{"compound": "CaYV2O6", "space_group": "P21", "method": "HSE06", "calculated E_g^dir [eV]": 2.07}